First-principles data

1. free-standing 8-cation-layer (0001) slab of hexagonal P-3m1 La2O3, Miller indices referred to a 3.9 × 3.9 × 6.1 Å cell, clean surface: HSE06 on r2SCAN+rVV10 geometries (remark: not checked against measurements) specific surface energy (mean of both faces) 0.72 J m⁻², energy relative to bulk hexagonal (P-3m1) phase 150.8 meV per cation, magnitude of the vacuum-level step across the film 0.00 eV
2. (100)-cut slab of alpha-PbO2-type GeO2 (Pbcn) with 12 cationic layers and vacuum on both sides, Miller indices referred to a 4.3 × 5.3 × 4.8 Å cell, clean surface: r2SCAN+rVV10 (remark: not checked against measurements) specific surface energy (mean of both faces) 2.10 J m⁻², energy above the bulk P42/mnm rutile phase 377.5 meV per cation, relative energy of the corresponding bulk phase (bulk rutile, P42/mnm, taken as zero) 99.7 meV per cation, magnitude of the vacuum-level step across the film 0.00 eV
3. freestanding (111)-oriented nonpolar Pbcn HfO2 thin film with a thickness of 5 cation layers, -3% biaxially strained bare slab, indexed to a 4.9 × 5.7 × 5.2 Å cell: PBEsol on r2SCAN+rVV10 geometries (remark: not checked against measurements; it may have no barrier to the lower form; only metastable) specific surface energy (mean of both faces, relative to the equally strained crystal) 1.25 J m⁻², total energy referenced to the zero-strain bulk monoclinic phase (space group P21/c) 547.9 meV per cation, magnitude of the vacuum-level step across the film 0.67 eV
4. Co (335) (Fm-3m), vicinal to (111), no surface reconstruction: RPBE on rescaled PBEsol geometries (remark: not checked against measurements) specific surface energy 2.10 J m⁻²; vs lab value: Co (Fm-3m): mean surface energy 2.282 J/m² (high temperature, near melting point)
5. freestanding ZrO2 membrane with (100) faces and 6 cation layers, derived from the antipolar orthorhombic Pbca polymorph, +1.5% biaxially strained bare slab, indexed to a 10.1 × 5.3 × 5.1 Å cell: r2SCAN on r2SCAN+rVV10 geometries (remark: not checked against measurements; it may have no barrier to the lower form; only metastable) specific surface energy (mean of both faces, relative to the equally strained crystal) 1.79 J m⁻², total energy referenced to the zero-strain bulk monoclinic phase (space group P21/c) 565.8 meV per cation, magnitude of the vacuum-level step across the film 0.00 eV
6. W (211) (Im-3m), unreconstructed surface: DFT-PBEsol (remark: not checked against measurements) specific surface energy 3.81 J m⁻²; vs lab value: W (Im-3m): mean surface energy 2.8 J/m² (solid-vapor surface)
7. substrate-free Hf0.5Zr0.5O2 film 6 cation layers thick, cut parallel to the (001) plane of the tetragonal P42/nmc crystal, alternating Hf/Zr planes, coverage of 2 O_ads (peroxo) per 26 Å² per side, indexed to a 3.6 × 3.6 × 5.2 Å cell: r2SCAN on r2SCAN+rVV10 geometries (remark: not checked against measurements; it may have no barrier to the lower form; only metastable) specific surface energy (mean of both faces, relative to the crystal and free O2 at 0 K) 1.93 J m⁻², excess energy over the bulk monoclinic (P21/c) polymorph and free O2 molecules at 0 K 629.0 meV per cation, magnitude of the vacuum-level step across the film 0.00 eV
8. TiN (221) (Fm-3m), Ti-terminated (111) terraces with unreconstructed steps, PBEsol-preferred edge termination at μ halfway between the pure-element limits, least-coordinated atom Ti with 3 neighbours, N-rich by 0.67 atoms per period relative to bulk plus terraces: LDA on rescaled PBEsol geometries (remark: not checked against measurements) specific surface energy (chemical potentials midway between the pure elements' limits) 3.74 J m⁻²